First-principles data

With optB88-vdW//rev-vdW-DF2, we obtain for CH3CH(CH3)NCH/Ni(111) (remark: the same calculation in rev-vdW-DF2 missed its lab check) an E_f [CH4(g)/NH3(g)/H2(g) reference] of 2.72 eV. With r2SCAN-D4//ωB97X-D3(BJ), we obtain for the silylation channel of the gas-phase WF6 + SiH4 reaction leading to W(SiH3)F5 + HF (remark: not checked against measurements) a H(products) − H(reactants) at 298 K of 179.7 kJ mol⁻¹. With ωB97M-V//ωB97X-D3(BJ), we obtain for the gas-phase dissociation i-C3F7⁻ → CF3CCF3⁻ + F (parent molecule: heptafluoroisopropyl radical) (remark: not checked against measurements) a ΔE of dissociation at 0 K of 4.66 eV. Calculations on an O atom (bonded to 2 Si at 1.62 to 1.63 Å with an angle of 148°; 4.8 Å into the amorphous SiO2 from the interface) in a stack of SiO2 on fully relaxed (001) Si0.5Ge0.5 with HSE06 ΔSCF (remark: atoms' shifts narrowly missed their lab check; one small model of the interface; the alloy is an ordered stand-in) yield a ΔEB(O 1s) referenced to the average line position inside the a-SiO2 layer of 0.05 eV. Calculations on a regular Hf-O bond near the interface of HfO2/nitrided SiO2 on Si(001) (1.1 Å into the amorphous SiO2 from interface 2, the first interface of SiO2 with HfO2, total charge 0, reaction: Hf-O + H2O → Hf-OH + H-O) with RPBE + transition-state theory with a kT/h prefactor (remark: one path at one site in one model; no saddle lies above both ends; not checked against measurements) yield a log₁₀ of the forward reaction rate (s⁻¹) including zero-point energy at 125 °C of -17.3 and a log₁₀ of the forward reaction rate (s⁻¹) including zero-point energy at 400 °C of -4.8. Calculations on a-In-Ga-Zn-O (In:Ga:Zn = 1:1:2) containing an H_i defect (model 8 (162 atoms/cell)) with DFT-HSE06 (remark: a learned potential made the glass; not checked against measurements; the RPA puts such levels lower in energy) yield a (+1/-1) CTL below the CBM (minimum-energy site for each charge, hydridic H only at -1) of -0.75 eV and an energy separation EC − ET for the +1/-1 transition between the lowest-energy sites of the two charge states of -0.32 eV. Calculations on adsorbed COOH on Si-terminated tetragonal MoSi2(112) with rev-vdW-DF2 (remark: this method missed its lab check) yield an E_f [H2O(g)/CH4(g)/H2(g) reference] of 1.45 eV. With rev-vdW-DF2, we obtain for CH3CHC* → CH2CHC* + H* on N/Ti-terminated TiN(100) (remark: not checked against measurements) a ΔrE for separately adsorbed species of 0.94 eV. Calculations on an Mo atom dissolved interstitially in amorphous W39Si23N38 (relaxation started from the biggest holes in the network, averaged over sites) with RPBE on r2SCAN geometries (remark: the same calculation in r2SCAN missed its lab check; a learned potential made the glass; the glass settled further at some sites; single hops understate the barrier to diffusion) yield an activation energy of the lowest-barrier elementary jump of 1.99 eV and a solution energy at the saddle point of the lowest-barrier hop, relative to bulk Mo of 2.20 eV. Calculations on the rupture of the Si–O bond of the HSQ model compound SiH2(OH)–OSiH3 by the F⁻ anion in aqueous media (1 M etchant, 3 more waters treated explicitly, associative channel) with PBE0-D3(BJ)/SMD//B3LYP-D4 (remark: this method missed its lab check; rough, as its top isn't a saddle) yield a Δ‡G at 25 °C (greatest increase from the reactants or any preceding local minimum) of 57.1 kJ mol⁻¹ and a log₁₀(k_TST/s⁻¹) per bond (25 °C, [etchant] = 1 M) of 2.8. With RPBE//rev-vdW-DF2, we obtain for CHCHCHCHCHCC/Cu(111) (remark: the same calculation in rev-vdW-DF2 missed its lab check) an E_f (vs. CH4(g), H2(g)) of 12.19 eV. With PBEsol ΔSCF on r2SCAN+rVV10 geometries, we obtain for a C atom (in C4H8O; bonded to H, O and C, and to O of the surface) of reacted butanal (inserted into a surface Si-O bond) on dried amorphous SiO2, with strained, exposed Si and 1.4 free OH per nm² (coverage 0.69 per nm²) (remark: not checked against measurements; one small patch, and a learned potential made the glass; the surface is metastable, as it has a lower form; other products may be lower) a core-level C 1s binding-energy shift (relative to C bonded to H, O and C in gaseous butanal) of 0.24 eV. With DD-RSH-CAM, we obtain for tin at the tellurium position in paratellurite (TeO2) (remark: the host's gap may be too wide) a (0/2-) CTL above the VBM of 2.71 eV and a (0/2-) CTL below the CBM of 2.22 eV. Calculations on the band of the symmetric Si-Cl stretch of Cl bonded to Si (mixed with the motion of the slab's own bonds; skeletal bend at Si bonded to three Cl and O; one mode per cell) at the reacting site after the step O-H* + SiCl4 → O-SiCl3* + HCl on hydroxylated α-Al2O3(0001), with 15.3 bridging OH per nm² (1.4 nm² cell) with r2SCAN+rVV10 (remark: the product may have lower forms) yield an average bond length for the stretching mode of 2.061 Å and a Cartesian IFC between the bonded atoms in the bond direction of 12.8 eV/Å². With scalar-relativistic ωB97M-V, we obtain for the manganese–nickel neutral-atom pair in isolation (lowest-energy spin-unrestricted solution found) (remark: unlike r2SCAN's) a twice the total spin projection (2S_z) at 1.3 Å of 3 and a twice the total spin projection (2S_z) at 2 Å of 7. With HSE06 ΔSCF, we obtain for the mean line of the regular O atoms inside the amorphous HfO2 in a stack of amorphous HfO2 on amorphous InGaZnO4 (remark: one small model of the interface; the band offset between the layers probably has the wrong sign) an O 1s peak position (binding energy, amorphous InGaZnO4 VBM at zero, calibrated to one experimental peak) of 527.08 eV. Calculations on Al2 Ni1 Sc1 (Cmcm, no. 63) ((011) single crystal, in-plane transport perpendicular to [100], fully diffuse surface scattering (p = 0)) with r2SCAN + a Boltzmann size-effect model (remark: not checked against measurements; its bulk resistivity comes from a calculation that missed its lab check) yield a thin-film resistivity at 295 K and 5 nm thickness of 45.5 micro-ohm cm, a thin-film resistivity at 295 K and 10 nm thickness of 34.0 micro-ohm cm and a thin-film resistivity at 295 K and 20 nm thickness of 27.9 micro-ohm cm. Calculations on a Zn atom (neighbours O at 1.91, 1.97, 2.02 and 2.15 Å; nearest metal Ga at 2.80 Å; 4.22 Å from the defect) at an O vacancy holding one H (charge 0; as H on metal; the missing O was bonded to 2 Ga and 1 Zn; nearest metals Ga at 1.9 Å, Zn at 2.5 Å, Ga at 2.9 Å, Ga at 3.0 Å and In at 3.6 Å) in amorphous InGaZnO4 with DFT-r2SCAN (remark: a learned potential made the glass; this form is never the stable one in HSE06) yield an atomic s spin population ρs in the PAW sphere of 0.004 electrons, a p-electron spin moment of the atom within its PAW sphere of 0.014 electrons and a d-orbital spin population in the atom's PAW sphere of 0.024 electrons. With PBE0-D3(BJ)/SMD//B3LYP-D4 with no outer waters and a literature proton hydration energy, we obtain for the aqueous half-reaction [VO2Cl2]⁻ + H2O + e⁻ ⇌ [VOCl2(OH)2]²⁻ (remark: the same calculation in ωB97M-V/SMD missed its lab check; the method's mean absolute error on like measurements is 0.38 V) a standard electrode potential relative to the standard hydrogen electrode (SHE) of 0.00 V. With HSE06-D3(BJ) on r2SCAN+rVV10 geometries, we obtain for one CH4 molecule on free-standing pristine graphene (remark: r2SCAN+rVV10 missed its lab check on the few such cases measured) a physisorption energy E_phys (negative if exothermic) of -0.144 eV. Calculations on an O atom (bonded to 2 In, 1 Ga and 1 Zn; 2.59 Å from the defect) at interstitial H (charge -1; as H on metal; nearest metals In at 1.9 Å, In at 2.0 Å, Ga at 2.8 Å, Ga at 3.0 Å and In at 3.1 Å) in amorphous In-Ga-Zn oxide (In:Ga:Zn = 10:1:1) with LAK on r2SCAN geometries (remark: such values missed their lab check; a learned potential made the glass; usually not the lowest form at this charge) yield a nuclear quadrupole coupling constant C_Q of ¹⁷O of 3.19 MHz. With rev-vdW-DF2, we obtain for H2S adsorbed on bare IrO2(110) (coverage 0.83 per nm², reacted: split into SH (on Ir) and H (on O), 1 S-H bond opened) (remark: the same calculation in r2SCAN+rVV10 missed its lab check; the thin slab distorts; other products may be lower) an adsorption energy with surface reaction, referenced to the gas-phase molecule (exothermic negative) of -2.70 eV. Calculations on the palladium–iridium neutral-atom pair in isolation (lowest electronic state found, relative to the separated-atom limit) with scalar-relativistic PBE0 (remark: not checked against measurements) yield an interaction potential at an internuclear distance of 0.9 Å of 418.0 eV and an interaction potential at an internuclear distance of 1 Å of 252.7 eV. With rev-vdW-DF2, we obtain for the reaction Al(CH3CH(CH2)CH3)2* + IrCl(CO)3* → Al(CH3CH(CH2)CH3)2Cl* + Ir(CO)3* on Al/Ir-terminated IrAl(110) (remark: this method missed its lab check; only an estimate, as no saddle converged; the top lies below the separated reactants or products) an ETS − EIS, with the reactants adsorbed separately as the initial state of -0.04 eV. With rev-vdW-DF2, we obtain for HCOOH adsorbed on bare RuO2(110) (coverage 0.85 per nm², intact) (remark: the same calculation in r2SCAN+rVV10 missed its lab check; at best metastable, as a reacted form is lower in r2SCAN+rVV10) an adsorbate binding energy Eb (more negative = stronger binding) of -1.30 eV. With PBE0-D3(BJ)/SMD//B3LYP-D4 with 12 explicit outer waters, we obtain for complex formation in aqueous solution according to [Cu(H2O)4]⁺ + C3H4N2 ⇄ [Cu(C3H4N2)(H2O)2]⁺ + 2 H2O (ligand, in any protonation state: imidazole) (remark: the same calculation in ωB97M-V/SMD missed its lab check; the method's mean absolute error on like measurements is 2.2 log units; a structure keeps a stray imaginary mode) a decadic logarithm of the complexation constant at 25 °C of 6.2. Calculations on an O atom (in C2H5O3Zn; bonded to C and O) of the adsorbed product of the step O-ZnEt* + O3 → O-Zn(OOOEt)* (earlier: ZnEt2 binds at O-H and loses Et as C2H6) on hydroxylated w-ZnO(0001) with a bridging OH coverage of 5.6 nm⁻² (surface concentration Γ = 0.92 nm⁻²) with HSE06 ΔSCF on r2SCAN+rVV10 geometries (remark: its lab check passed, but had no case like this; the slab has an unscreened polarization field; the slab's own field lowers the top's lines by roughly 0.2 eV against the substrate's; the product may have lower forms; less sure, as electrons probably drifted into a level that the hole pulls down) yield an O 1s core-level binding energy (CLBE, from the surface's pre-adsorption vacuum level, aligned to one measured peak) of 536.52 eV and an oxygen 1s core-electron binding energy shift (ΔCEBE) from the same level in the substrate of 3.40 eV. With r2SCAN+rVV10, we obtain for a (001)-oriented polar orthorhombic ZrO2 film (space group Pca2_1) between two short-circuited CoAl(110) electrodes (8 cation planes thick, CsCl-type CoAl strained to fit the film, abrupt single-domain model, polarization counted from cubic fluorite, at the interface that the polarization points toward) (remark: not checked against measurements; the electrode is strained by up to 6.5%; the film reconstructed here) a density of atomic contacts across the interface between film-side Zr and electrode-side Co of 20.0 per nm², a shortest contact distance between film Zr and electrode Co atoms of 2.76 Å, a mean contact distance between the film's zirconium and the electrode's cobalt atoms of 3.11 Å, a density of atomic contacts across the interface between film-side Zr and electrode-side Al of 20.0 per nm², a shortest contact distance between film Zr and electrode Al atoms of 2.81 Å and a mean contact distance between the film's zirconium and the electrode's aluminum atoms of 3.12 Å. Calculations on the reaction Si-O + HF → Si-F + H-O of one molecule with one Si-O bond in non-crystalline Zn2SiO4 (one scissile bond (1.6 Å, chosen for a low TS), attacked Si center bound to 4 O, leaving-group O to 1 Si and 1 Zn at 109° to the scissile bond) with PBE0-D3(BJ) on r2SCAN+rVV10 geometries (remark: a learned potential made the glass) yield a calculated Eg(Γ) before the molecule arrives of 4.84 eV and a calculated product-state energy gap of the cell at the Gamma point of 4.91 eV. Calculations on CHF3 adsorbed on bare cubic TaN(100), distorted (coverage 0.65 per nm², intact) with vdW-DF2 (remark: the same calculation in r2SCAN+rVV10 missed its lab check; the thin slab distorts; the surface is metastable, as it has a lower form) yield an adsorbate binding energy Eb (more negative = stronger binding) of -0.31 eV. With r2SCAN-D4//ωB97X-D3(BJ), we obtain for the reactant complex of the gas-phase reaction CH3C(O)OH + Si(OCH3)(OSiH3)3 → Si(OH)(OSiH3)3 + CH3OC(CH3)O (singlet; second reactant: a molecular model of a methoxy group; surface modeled: silica) (remark: not checked against measurements) a ΔH(298 K) relative to separated reactants of -45.7 kJ mol⁻¹. With B2GP-PLYP-D3(BJ)//ωB97X-D3(BJ), we obtain for the gas-phase dissociation SeHEt → SeEt + H (remark: not checked against measurements) a BDE at 0 K of 3.11 eV.